YVI5 (C2/m) | r2SCAN+U+rVV10 | energy of formation -1.24 eV per atom
Fe2Mg2Se5 (C2/m) | r2SCAN+rVV10 | energy of formation -0.55 eV per atom
O4Pb2Re (Pbam) | r2SCAN | energy of formation -1.40 eV per atom
AlO6TaTi (P321) | r2SCAN | energy of formation -3.26 eV per atom
In5Mg3Ru2 (P4/mmm) | r2SCAN | energy of formation -0.04 eV per atom
In2TaO5 (P-1) | r2SCAN | energy of formation -2.30 eV per atom
CoZn2In (Pnma) | r2SCAN | energy of formation -0.02 eV per atom
Ca2PtP4 (P21/c) | r2SCAN | energy of formation -1.04 eV per atom